DFT results

ZnO (R-3m), on the lattice of NiO by DFT (LDA) (remark: doubtful) -> hole mass (harmonic mean over directions) 0.685 m_e [measured: unstrained ZnO (P63mc): hole mass 0.59 m_e (overall value)]
Cu2AuIn (#216) by r2SCAN+D3(BJ) -> calculated band gap 0.00 eV
ordered Sn0.2Ge0.8Te (#8), (001) in-plane biaxial strain of +1.2% by HSE06@PBE (remark: doubtful: the step to a band edge, which was taken from another method's bands, may not hold here) -> calculated smallest direct gap 0.842 eV
Ga2S2Te (#139) by PET-OMat-S (machine-learned potential) (remark: without LO-TO splitting) -> highest zone-center phonon frequency 229 cm⁻¹